DFT results

compound  symmetry  case  theory  result
Ca3PBr3  Pm-3m  -1% uniaxial strain along [001]  r2SCAN  E(ε) − E(0) 0.847 meV/atom; uniaxial stress (tension positive) -0.959 GPa
Cu3Au-type Mn3Pt  -  +1.2% uniaxial strain along [110]  PET-OMat-S (machine-learned potential)  E(ε) − E(0) 1.501 meV/atom; uniaxial stress (tension positive) 2.985 GPa
dinickel boride  I4/mcm  -2% biaxial strain in the (001) plane  PET-MAD-S 1.6 (machine-learned potential)  E(ε) − E(0) 9.141 meV/atom; average of the two in-plane principal stresses (tension taken as positive) -8.833 GPa
Li3NbS3Te  R3m  +2% biaxial strain in the (0001) plane, other dimensions held  TM  E(ε) − E(0) 0.587 meV/atom; average of the two in-plane principal stresses (tension taken as positive) 0.522 GPa
Mg2CdZnO4  R-3m  +2% uniaxial strain along [0001]  PBEsol  E(ε) − E(0) 2.974 meV/atom; uniaxial stress (tension positive) 4.961 GPa
GaO  Imm2  -1% uniaxial strain along [010]  GFN1-xTB (tight binding)  E(ε) − E(0) 0.464 meV/atom; uniaxial stress (tension positive) -0.891 GPa
Mg3ZnSeTe3  Cm  +0.75% biaxial strain in the (100) plane  r2SCAN  E(ε) − E(0) 0.847 meV/atom; average of the two in-plane principal stresses (tension taken as positive) 0.585 GPa
CsKSb2SSe3  P1  -2.25% biaxial strain in the (001) plane  PBEsol  E(ε) − E(0) 2.179 meV/atom; average of the two in-plane principal stresses (tension taken as positive) -0.441 GPa
Be4SO3  Amm2  -1% biaxial strain in the (001) plane  r2SCAN  E(ε) − E(0) 1.917 meV/atom; average of the two in-plane principal stresses (tension taken as positive) -3.522 GPa
15R-zinc(II) sulfide  -  +1.6% biaxial strain in the (0001) plane, other dimensions held  PET-OMAD-S (machine-learned potential)  E(ε) − E(0) 5.267 meV/atom; average of the two in-plane principal stresses (tension taken as positive) 2.665 GPa
chalcopyrite magnesium silicon arsenide  I-42d  +5.4% shear strain between [001] and [100]  PBEsol  E(ε) − E(0) 8.735 meV/atom; shearing stress 2.226 GPa
InAl3N4  P3m1  +1% uniaxial strain along [0001]  PBEsol  E(ε) − E(0) 1.057 meV/atom; uniaxial stress (tension positive) 3.041 GPa
TeO2  Fdd2  +2% uniaxial strain along [010], other dimensions held  r2SCAN  E(ε) − E(0) 2.510 meV/atom; uniaxial stress (tension positive) 2.848 GPa
ordered Sn0.125Si0.875  P3m1  +3.6% biaxial strain in the (0001) plane, other dimensions held  MS-B86bl  E(ε) − E(0) 34.33 meV/atom; average of the two in-plane principal stresses (tension taken as positive) 6.575 GPa
Fe2Al3Ga  C2  +0.5% biaxial strain in the (001) plane  CHGNet 0.3.0 (machine-learned potential)  E(ε) − E(0) 0.415 meV/atom; average of the two in-plane principal stresses (tension taken as positive) 1.040 GPa
Zn2Ga3AlO8  R-3m  -3% biaxial strain in the (0001) plane  SevenNet-l3i5 (machine-learned potential)  E(ε) − E(0) 22.54 meV/atom; average of the two in-plane principal stresses (tension taken as positive) -11.91 GPa